Calculations on BaPbI (R-3m, #166) with SOGGA (remark: doubtful: it includes the strain energy of another functional's geometry) yield an E$_f$ of -1.2 eV atom⁻¹.